Task: estimate the SevenNet-0+D3(BJ) (machine-learned potential) result for monoclinic Al1 N6 Sc5 in #12 (uniaxially strained by +1% along [100], zero transverse strain).
Answer: ΔE vs. the undeformed cell 1.273 meV atom⁻¹ and applied uniaxial stress (σ > 0 for tension) 3.780 GPa

Q: What does r2SCAN give for monoclinic Ni1 Ru1 Si2 in #4 (+1.6% (100) biaxial strain)?
A: The ΔE vs. the undeformed cell is 7.024 meV atom⁻¹ and the ⟨σ$_∥$⟩ (tension positive) is 5.724 GPa.